Calculated properties

[r2SCAN molecular dynamics] Si(100)-(2×1), with one Br on each dimer atom, one impact of a neutral 50 eV Ar atom, incident at 75° from the normal, on a line that passes 1.18 Å from Br 2.1 Å above the top and 0.66 Å from Br 2.1 Å above the top, slab at 0 K, depths below the host's highest atom, negative above it (remark: one trajectory, not a mean): kinetic energy of the projectile (at 0.8 fs) = 50.02 eV, kinetic energy of the projectile (at 5 fs) = 50.03 eV, kinetic energy of the projectile (at 9.2 fs) = 50.04 eV, kinetic energy of the projectile (at 13.4 fs) = 50.05 eV, kinetic energy of the projectile (at 17.6 fs) = 50.07 eV, kinetic energy of the projectile (at 21.7 fs) = 50.06 eV